Calculated properties

W2Si3Ge in Amm2 by r2SCAN => ΔEf 0.1 eV atom⁻¹
Al6Rh5Ru in Immm, Sn-on-Al substitution (next to 6 Rh and 2 Ru), 1-in-12 replacement by r2SCAN (remark: doubtful) => near-Fermi-level density of states (DOS, window half-width ≈ 0.4 eV) 0.258 states/eV per atom
ScSnO2 in R-3m, (11-20) surface, 9.6 Å film by LDA (remark: doubtful: it includes the strain energy of another functional's geometry) => γ_surf 1.2 J/m²
NiFr2Cl6 (110) surface in Fm-3m, 10.9 Å slab by HSE06 => calculated lowest direct bandgap 1.964 eV